First-principles data

Calculations on Au1 Ni1 Pb2 (space group P-3m1) with RPA@r2SCAN yield a formation energy from the elements of 0.01 eV atom⁻¹.

Calculations on GaAl4N5 (space group I-4) with r²SCAN yield a formation energy from the elements of -1.42 eV atom⁻¹.

Calculations on Ag1 In1 Sn2 (space group P4/mmm) with SCAN+rVV10 (remark: doubtful: it includes the strain energy of another functional's geometry) yield a formation energy from the elements of 0.10 eV atom⁻¹.

Calculations on Ac1 Na2 S3 Te1 Y1 (space group Pm) with HSE (remark: doubtful: it includes the strain energy of another functional's geometry) yield a formation energy from the elements of -1.88 eV atom⁻¹.

Calculations on O4 Se1 Te1 (space group Ima2) with GGA-PBEsol yield a formation energy from the elements of -0.93 eV atom⁻¹.

Calculations on ZnSbO2F (space group P21/m) with MS-PBEl (remark: doubtful: it includes the strain energy of another functional's geometry) yield a formation energy from the elements of -1.51 eV atom⁻¹.

With r²SCAN, we obtain for K2CdBr2Cl2 (space group C2/m) a formation energy from the elements of -1.78 eV atom⁻¹.

Calculations on Al1 B1 Ga2 P4 (space group R3m) with r²SCAN yield a formation energy from the elements of -0.38 eV atom⁻¹.